When S on Ge's site next to a vacancy of Ge in diamond-cubic Ge [Fd-3m] (at the measured lattice, charge +1, spin 1/2, about Cs symmetry, nucleus: Ge with 3 Ge at 2.47 to 2.54 Å, 3.52 Å from the atom with the most spin, mean of 2 alike) is calculated with hybrid DFT (HSE06) (remark: probably depends on the cell's size; sensitive to the k-mesh; the isotropic part lacks core polarization), the smallest-magnitude principal value of the ⁷³Ge hyperfine tensor is -35.0 MHz, the germanium-73 hyperfine tensor eigenvalue with the middle absolute value is -36.0 MHz and the principal ⁷³Ge HFCC of greatest magnitude is -41.6 MHz. When Re_Si in zinc-blende SiGe (an ordered alloy, charge 0, spin 1/2, about D2d symmetry, nucleus: Ge with 4 Si at 2.40 Å, 6.05 Å from the atom with the most spin, mean of 4 alike) is calculated with hybrid DFT (HSE06) (remark: the isotropic part lacks core polarization), the smallest-magnitude principal value of the ⁷³Ge hyperfine tensor is 0.56 MHz, the germanium-73 hyperfine tensor eigenvalue with the middle absolute value is 0.57 MHz and the principal ⁷³Ge HFCC of greatest magnitude is 1.07 MHz.